compound  space group  case  method  remark  result
Mo3 Ti1  Cmmm  -  r²SCAN  doubtful: the average over energy may be far from the value at the Fermi level itself, and can even change the other way  DOS within ~0.4 eV of E_F 0.812 states/eV per atom
Mn1 Se4 Sn1  C2/m  2D slab, 2-layer  r2SCAN+rVV10  -  nearest-neighbor distance averaged over all atoms 2.546 Å; vertical height h between the lowest and highest atoms 9.080 Å; average spacing between adjacent layers 6.033 Å